DFT results

DFT-r2SCAN predicts that Ga1 Ru2 W1 (space group P4/mmm, tetragonal) has a modulus of rigidity of 118 GPa, an elastic modulus (E) of 309 GPa, a Poisson's ratio of 0.31, a ρ_calc of 13.5 g/cm3, a bulk modulus B of 276 GPa and a universal elastic anisotropy index of 0.82.
DFT-r2SCAN gives Hf1 Si2 Zr2 (space group P4/mbm, tetragonal) a modulus of rigidity of 99.9 GPa, an elastic modulus (E) of 243 GPa, a Poisson's ratio of 0.21, a ρ_calc of 7.50 g/cm3, a bulk modulus B of 141 GPa and a universal elastic anisotropy index of 0.28.
DFT-r2SCAN gives B2 Rh1 W2 (space group Immm, orthorhombic) a modulus of rigidity of 182 GPa, an elastic modulus (E) of 463 GPa, a Poisson's ratio of 0.27, a ρ_calc of 14.7 g/cm3, a bulk modulus B of 339 GPa and a universal elastic anisotropy index of 0.47.
DFT-r2SCAN gives Mg5 Sc4 (space group I4/mmm, tetragonal) a modulus of rigidity of 25.4 GPa, an elastic modulus (E) of 64.9 GPa, a Poisson's ratio of 0.27, a ρ_calc of 2.36 g/cm3, a bulk modulus B of 47.9 GPa and a universal elastic anisotropy index of 6.2.